Simulation summary

Ga₂As₂Te₅ (P-3m1, no. 164) by rev-vdW-DF2 → computed energy band gap 0.17 eV
NiTe (R-3m, no. 166), (0001) surface plane, spin-restricted by r2SCAN → specific surface energy 0.14 J/m^2
Li₃Se₄ (P-1, no. 2) by r²SCAN+rVV10 with the gap of HSE06, with independent particles → thin-film extinction coefficient (k) at λ = 193 nm 1.02, Re(ñ) of the film at 193 nm 2.15
CdGeTe2 (P3m1) by DD-RSH-CAM with spin-orbit coupling → computed DD-RSH-CAM Eg(min. direct) − Eg(fundamental) 0.31 eV